| formula | symmetry | case | functional | remark | VBM depth below vacuum [eV] |
|---|---|---|---|---|---|
| ilmenite-type ZnSnO3 | R-3 | (11-20) surface, 10.6 Å film | PBEsol | doubtful: the cell isn't fully relaxed | 7.05 |
| MgCd3Te4 | Cm | (010) surface, 9.2 Å film | HSE06 | - | 6.04 |
| Ga2In2P3As(11-20) surface | P3m1 | 6.0 Å thick | HSE06 | - | 5.84 |
| TlCs2Sb(100) surface | Imm2 | 9.2 Å thick | r2SCAN | - | 1.88 |
| PdCs2S2(100) surface | Cmc2_1 | 7.4 Å thick | HSE12+SOC | - | 3.01 |
| ZrNa2Se3(010) surface | C2/m | 17.9 Å thick | PBEsol | - | 5.69 |
| InCuGa2O4 | P-6m2 | (11-20) surface, 6.0 Å film | PBEsol | doubtful: the cells may differ in a second way, such as a distortion that only some of them made, so their differences needn't come from the stated change | 4.82 |
| Y2CBr2 | R-3m | freestanding sheet, thickness of 3 layers | rVV10 | - | 5.75 |